DFT results

Formula	Space group	Theory	Result
Sc3Mn2Ga6	Pnma	r²SCAN	nearest neighbours (Mn–Ga) 2.43 Å; nearest neighbours (Sc–Ga) 2.72 Å
Cs3Ce2ThTe6	C2/m, monoclinic	HSE06	calculated band gap 0.00 eV